| Formula | Case | Method | Density of states within about 0.4 eV of the Fermi energy [states/eV per atom] |
|---|---|---|---|
| CrB-type ScSi | bismuth incorporated on the scandium sublattice (Bi_Sc), x_Bi = 25% | optB88-vdW | 0.526 |